First-principles data

Within r2SCAN with semicore states, a Zn atom (bonded to 4 O at 1.91 to 2.12 Å) in amorphous multicomponent oxide with In, Ga and Zn cations in a mole ratio of 1:3:6 (pristine, quenched model 3) (remark: such values missed their lab check; a learned potential made the glass) is found to have a C_Q (e²qQ/h) of ⁶⁷Zn of 34.9 MHz. the F⁻ + CFClI⁺ ion-pair channel of gas-phase CF2ClI under electron impact was studied in B2GP-PLYP-D3(BJ)//ωB97X-D3(BJ) (remark: not checked against measurements), where its thermodynamic threshold energy at 0 K equals 9.19 eV. Within r2SCAN+rVV10, the etch step (*Ge)(*GeH)2GeH + H2O(g) + H2O(g) → (*Ge)(*GeH)2Ge(OH) + H2(g) + H2O(g) (H2O replacing H, with a second H2O as the proton's relay) on Ge(110) with a monolayer of H (one on each outermost Ge atom) (1.36 nm² surface cell) (remark: not checked against measurements) is found to have a combined adsorption energy E_ads of both molecules in the pre-reaction complex (negative if favourable) of -0.53 eV, a ΔE (separated reactants → separated products) of -0.05 eV, a reaction energy from separated reactants to adsorbed products of -0.47 eV and a total desorption energy of the two gaseous products of 0.41 eV. Within HSE06+rVV10 on r2SCAN+rVV10 geometries, one Rh atom on free-standing pristine monolayer 1H-MoTe2 (remark: not checked against measurements) is found to have a permeation barrier across the sheet, referenced to the lowest-energy site of 2.32 eV. Within PBEsol at r2SCAN's lattice, interstitial hydrogen neighboring substitutional tin in silicon-I (charge state +1, Cs symmetry) is found to have a H-Si bond distance at the defect in the 64-site cell with one k-point of 1.555 angstrom. Within a mean-field microkinetic model on r2SCAN+rVV10//rev-vdW-DF2 (worse than guessing on published processes), thermal ALD of Mo on Mo(321) from Mo(N(CH3)2)4, then O2, then H2 (doses: 10 Pa for 2 s then 100 Pa for 10 s then 100 Pa for 10 s, with 5 s purges) (remark: this model missed its lab check; every site acts as a step edge in the model; the model has no sink for the precursor's carbon, so any that stays limits growth; saturation is unsure, as dense layers rebuild the surface; self-limited growth) is found to have a net GPC (Mo, 400 °C) of 1.3 atoms/nm². N at the coherent interface of Cu(111) with two sheets of h-BN (one solute atom per 0.66 nm², matched at 1:1 surface cells, rotated by 0°, BN strained by 0.7% and 0.7%) was studied in RPBE+D4 (remark: the same calculation in r2SCAN missed its lab check; an idealized interface, with no sites tried inside the BN), where its Rice-Wang change in work of separation per solute atom, solute on the Cu fracture surface (negative if embrittling) equals 0.34 eV. diffusion of the Al vacancy along the metastable form of the coincidence interface of Al3Sc(111) with N-terminated wurtzite AlN(000-1) (commensurate 4:13 interface supercell, rotated 13.9°, AlN strained 3.2%/3.2%) was studied in RPBE (remark: the same calculation in r2SCAN missed its lab check; an idealized interface; the clean interface may be only metastable), where its segregation energy relative to the same defect in bulk Al3Sc (negative = favourable) equals -0.98 eV. Carbon replacing nitrogen in w-aluminum nitride (charge +1, spin 1, about C1 symmetry, nucleus: Al with 3 N at 1.86 to 1.89 Å and 1 C at 1.97 Å, 1.97 Å from the atom with the most spin) was studied in DD-PBE0 on HSE06 geometries, where its net unpaired spin inside the atomic Voronoi polyhedron equals 0.007 electrons. C atom adsorbed on Ru(0001) at a N precoverage of 5.9 nm⁻² (surface cell area 1.02 nm²) was studied in optB88-vdW//rev-vdW-DF2 (remark: the same calculation in rev-vdW-DF2 missed its lab check on clean surfaces), where its formation energy referenced to gas-phase CH4 and H2 equals 2.22 eV and its ΔE_ads relative to the clean surface (positive = weaker adsorption) equals 1.07 eV. Within rev-vdW-DF2, CH3NH2* → CH3* + NH2* on Ni(111) is found to have a C-N separation at the saddle point for the dissociating bond of 1.92 angstrom, an abs(ν_imag) at the TS, rigid slab of 548 cm⁻¹, a net charge on the adsorbate at the saddle point (Bader partitioning) of -0.07 e and a ΔZPE‡ (forward) of -0.14 eV. Within scalar-relativistic Hartree-Fock, a free pair of neutral boron and lanthanum atoms (lowest state found, referenced to the free atoms) (remark: not checked against measurements) is found to have an energy relative to the separated atoms at R = 0.15 Å of 9274.5 eV, an energy relative to the separated atoms at R = 0.2 Å of 5358.8 eV, an energy relative to the separated atoms at R = 0.25 Å of 3317.4 eV, an energy relative to the separated atoms at R = 0.3 Å of 2185.4 eV, an energy relative to the separated atoms at R = 0.35 Å of 1521.5 eV and an energy relative to the separated atoms at R = 0.4 Å of 1102.4 eV. ZrO2 (Pca2₁) doped with Ge at 6.25% of the cation sublattice (biaxially strained (-1%) (001) film, single Zr30Ge2O64 SQS, coherent polarization reversal through the tetragonal structure) was studied in LDA (remark: not checked against measurements), where its energy barrier to polarisation reversal, ΔEb equals 23.3 meV per formula unit, its relative energy of the reversed state (initial state = 0, dopants not redistributed) equals 9.7 meV per formula unit and its Ps along c (ΔP/2) equals 51.0 μC cm⁻². AlC2Ta3 (space group P6_3/mmc) was studied in LAK (remark: not checked against measurements), where its total Fermi surface area, summed over both spins equals 3.48 Å⁻², its ⟨vF⟩ equals 5.02 ×10⁵ m/s and its N(EF) equals 0.0583 states/(eV atom). An ordered monolayer of the thiol C11H24S (R-SH → RS* + H*, R = undecyl, H* on a surface anion) on pristine (111) face of Cu2O (3.23 × 10¹⁴ molecules/cm², 1 per cell) was studied in optB88-vdW on rev-vdW-DF2 geometries (remark: not checked against measurements; a non-stoichiometric surface may be more stable; includes a rearrangement of the surface), where its monolayer formation energy per molecule from the uncoated substrate and the vapor (negative values favorable) equals -2.92 eV. Rh(PF3)2 adsorbed on Al/Rh-terminated RhAl(110) was studied in rev-vdW-DF2, where its Bader net charge Q_ads equals -0.95 e, its ΔΦ upon adsorption (1 adsorbate per 1.01 nm²) equals 0.46 eV and its highest harmonic wavenumber of the adsorbate equals 842 cm⁻¹. Within CCSD(T)//ωB97X-D3(BJ), the gas-phase dissociative ionization e⁻ + HCOOMe → O2CH + CH3⁺ + 2 e⁻ (parent molecule: methyl formate) is found to have a thermodynamic threshold energy at 0 K of 13.70 eV. 1T-titanium ditelluride (r2SCAN lattice parameters and atomic positions) was studied in HSE06 (remark: without dispersion, so weakly bound layers or chains may lie too far apart; the lattice has imaginary phonons at 295 K in one or more functionals), where its product of bulk resistivity and electron mean free path for current along a, with constant mean free path equals 35.7 ×10⁻¹⁶ Ω m², its ρλ along the c axis at constant λ equals 281 ×10⁻¹⁶ Ω m² and its ρ0λ from the directionally averaged conductivity in the constant-mean-free-path approximation equals 50.3 ×10⁻¹⁶ Ω m². SiMeCl3 adsorbed on bare cubic TaN(100), distorted (coverage 0.65 per nm², reacted: split into SiCH3Cl2 (on Ta) and Cl (on Ta), 1 Si-Cl bond opened) was studied in rev-vdW-DF2 (remark: the same calculation in r2SCAN+rVV10 missed its lab check; the thin slab distorts; the surface is metastable, as it has a lower form; other products may be lower), where its ΔE_ads, reactive, from the gas phase (exothermic < 0) equals -3.37 eV. Within HSE06+rVV10 on r2SCAN+rVV10 geometries, one Cr atom on a free-standing pristine MoSe2 monolayer with the trigonal prismatic 1H structure (adsorption site, 81-atom periodic sheet) is found to have a highest occupied molecular orbital (HOMO) energy with respect to the vacuum on the atom's side of the sheet of -4.21 eV and a lowest unoccupied eigenvalue aligned to the electrostatic vacuum potential on the atom's side of -3.69 eV. Within r2SCAN+rVV10, Cl-covered Pt(110) at a coverage of 13.8 Cl atoms/nm², starting from the clean surface (0.87 nm² surface cell) (remark: a rebuilt layer, which a real surface needn't reach; its electronic state is in doubt; r2SCAN+rVV10's magnetism here may be an artefact) is found to have a broken back-bond count per simulation cell of 11. gaseous TaF3Cl2 (name: dichlorotrifluorotantalum) was studied in B2GP-PLYP-D3(BJ)//ωB97X-D3(BJ) (remark: not checked against measurements), where its vertical ionisation energy (VIE) equals 12.66 eV, its IE_ad equals 10.96 eV, its electron affinity at the fixed neutral geometry equals 1.10 eV, its adiabatic electron affinity Eea equals 1.86 eV and its VDE (anion) equals 2.47 eV. Within HSE06, a single H trapped at an O vacancy in amorphous In–Zn–O with an In:Zn cation ratio of 1:2 (average over sites, Fermi energy at the conduction band bottom, with respect to ½O2 and ½H2) (remark: a learned potential made the glass; not checked against measurements) is found to have a charged-state formation energy (q = +1) of 2.56 eV. Within r2SCAN+rVV10, a slab model of the tetragonal Hf0.5Zr0.5O2 (110) surface (P42/nmc, free-standing, 2 cation layers) (cations ordered in alternating Hf and Zr planes, 2 H2O added to each face of the 26 Å² surface cell, Miller indices for a 3.6 × 3.6 × 5.2 Å cell) (remark: not checked against measurements) is found to have an average bond distance in metal layer 1 counting inward from the surface (mean of top and bottom) of 2.167 angstrom. one Y atom on free-standing pristine monolayer 1T-PtSe2 (where it lands) was studied in r2SCAN+rVV10, where its net atomic charge of Y from Bader analysis equals 1.83 e, its Hirshfeld moment on Y equals 0.02 μ_B, its total spin magnetic moment equals 1 μ_B, its r_min(Y–Se) equals 2.64 angstrom and its r_min(Y–Pt) equals 2.80 angstrom. Within HSE06 on r2SCAN+rVV10 geometries, w-AlN:Gd with Gd at 33.3% of cation sites (zero external stress, single Al32Gd16N48 SQS cell, concerted ferroelectric switching via layered hexagonal geometry) (remark: not checked against measurements) is found to have an energy barrier to polarisation reversal, ΔEb of 243.1 meV per formula unit. Within LAK on r2SCAN geometries, ZnO (P63mc) with Ge on 2.08% of the Zn sites (8.8×10²⁰ cm⁻³) (periodic array of neutral dopants, at the undoped r2SCAN lattice, no spin-orbit coupling) (remark: not checked against measurements) is found to have a dopant-induced VB edge shift (host-core reference) of -0.020 eV, a retained spectral weight at the valence band maximum (VBM) of 89 %, a Ge-projected weight of the valence-band edge of 0.0 %, a ΔE_CBM (doped minus undoped, host cores aligned) of -0.142 eV, a Bloch spectral weight of the CB edge of 96 % and a Ge-projected weight of the conduction-band edge of 2.8 %. Within r2SCAN+rVV10//rev-vdW-DF2, the reaction CH3C(CH)CH3* → CH3C(CH)CH2* + H* on Cu(111) (remark: not checked against measurements) is found to have an energy of reaction with all species adsorbed separately of 0.13 eV. gaseous InH3 (name: indium trihydride) was studied in B2GP-PLYP-D3(BJ)//ωB97X-D3(BJ) (remark: not checked against measurements), where its vertical ionisation energy (VIE) equals 10.53 eV, its adiabatic ionization energy (cation is a weakly bound complex of fragments) equals 9.48 eV, its electron affinity at the fixed neutral geometry equals 0.29 eV, its adiabatic electron affinity Eea equals 0.48 eV and its VDE (anion) equals 1.09 eV. Within r2SCAN+rVV10, one Ca atom on defect-free freestanding single-layer 1T-HfSe2 (adsorbed state, relaxed) (remark: this method missed its lab check) is found to have an out-of-plane distance from the center plane of the sheet of 3.10 angstrom. Within harmonic transition-state theory on RPBE//rev-vdW-DF2, the reaction Mo(Cp)* → Mo* + (Cp)* on Si-terminated Mo3Si(110) is found to have a 200 °C forward rate constant, log10(k/s⁻¹) of -15.7, a 300 °C forward rate constant, log10(k/s⁻¹) of -10.6, a 400 °C forward rate constant, log10(k/s⁻¹) of -7.1 and a 300 °C reverse rate constant per site at unit coverages, log10(k/s⁻¹) of 8.6. The reaction O-H* + Hf(NMe2)4 → O-Hf(NMe2)3* + HNMe2 (Hf(NMe2)4 = tetrakis(dimethylamido)hafnium) at a full inhibitor layer of pivalic acid (bound by tBuCOOH + OH* → C5H9O2* + H2O; 2.8 per nm²) on a-SiO2 (4.1 OH/nm²) (10 Pa gas pressure, 1.45 nm² cell) was studied in transition-state theory on r2SCAN+rVV10 (remark: not checked against measurements; an unconfirmed saddle; one patch of a glass that a learned potential made; the slab has a lower form; with estimated vibrations), where its base-10 logarithm of the per-site net rate in s⁻¹ at 150 °C, assuming no competing reactions equals -5.6, its base-10 logarithm of the per-site net rate in s⁻¹ at 250 °C, assuming no competing reactions equals -6.0 and its base-10 logarithm of the per-site net rate in s⁻¹ at 350 °C, assuming no competing reactions equals -6.2.